Calculated properties

According to r2SCAN+U, Ca5V2O10 (P2_1/c) has a ΔEf of -3.01 eV per atom. According to r2SCAN, TiSiS (Pnma) has a ΔEf of -0.83 eV per atom.